Task: estimate the DFT-PBE result for Ti<sub>2</sub>CN (P-3m1, #164) (ε_[0001] = +0.75%, uniaxial).
Answer: near-Fermi-level density of states (DOS, window half-width ≈ 0.2 eV) 0.412 states/eV per atom, mean Fermi velocity ⟨v<sub>F</sub>⟩ 3.792 10⁵ m/s, strain-induced change in total energy 0.848 meV atom⁻¹ and applied uniaxial stress (σ > 0 for tension) 3.843 GPa

Task: estimate the DFT-r2SCAN result for ZrSi (Cmmm, #65).
Answer: near-Fermi-level density of states (DOS, window half-width ≈ 0.2 eV) 0.405 states/eV per atom and mean Fermi velocity ⟨v<sub>F</sub>⟩ 4.777 10⁵ m/s

Task: estimate the DFT-PBEsol result for Sr<sub>2</sub>TiRuO<sub>6</sub> (I4/m, #87).
Answer: near-Fermi-level density of states (DOS, window half-width ≈ 0.2 eV) 0.548 states/eV per atom

Q: What does DFT-PBEsol give for famatinite-type Cu<sub>3</sub>AsSe<sub>4</sub> (ε_[001] = -1.5%, uniaxial)?
A: The near-Fermi-level density of states (DOS, window half-width ≈ 0.2 eV) is 0.323 states/eV per atom, the strain-induced change in total energy is 0.593 meV atom⁻¹ and the applied uniaxial stress (σ > 0 for tension) is -0.596 GPa.

Q: What does SCC-DFTB (tight binding) give for 2H-Ag (initially HCP)?
A: The near-Fermi-level density of states (DOS, window half-width ≈ 0.2 eV) is 0.342 states/eV per atom, the mean Fermi velocity ⟨v<sub>F</sub>⟩ is 11.47 10⁵ m/s, the G<sub>H</sub> is 17.85 GPa, the E<sub>VRH</sub> is 50.73 GPa, the energy relative to fcc is 2.09 meV atom⁻¹ and the Poisson's ratio ν<sub>H</sub> in the Hill approximation is 0.421.
When Ag (fcc, Fm-3m) is measured, the shear modulus is 29 GPa, the Young's modulus is 75.8 GPa (average) and the Poisson's ratio is 0.37.

Task: estimate the DFT-PBEsol result for InGa<sub>2</sub>N<sub>2</sub>Sb (I-4m2, #119).
Answer: near-Fermi-level density of states (DOS, window half-width ≈ 0.2 eV) 0.267 states/eV per atom

Q: What does DFT-PBEsol give for ordered Hf<sub>0.2</sub>Zr<sub>0.8</sub>N (I4/m, #87) (ε = -1.5% along [001], all other strain components zero)?
A: The near-Fermi-level density of states (DOS, window half-width ≈ 0.2 eV) is 0.309 states/eV per atom, the strain-induced change in total energy is 5.630 meV atom⁻¹ and the applied uniaxial stress (σ > 0 for tension) is -10.17 GPa.

Task: estimate the DFT-PBE result for RhCo<sub>3</sub> (Cmmm, #65).
Answer: near-Fermi-level density of states (DOS, window half-width ≈ 0.2 eV) 1.329 states/eV per atom, spin polarization around the Fermi energy -58.99 % and largest single-site spin moment (m<sub>max</sub>) 1.852 μ_B